Task: estimate the r2SCAN meta-GGA result for the (111) surface of Mn2P in Fm-3m.
Answer: specific surface energy 1.37 J/m²

Q: What does r²SCAN+U give for Ni2O6PbSn in R3, rhombohedral?
A: The rigidity modulus is 78 GPa and the modulus of elasticity in tension is 204 GPa.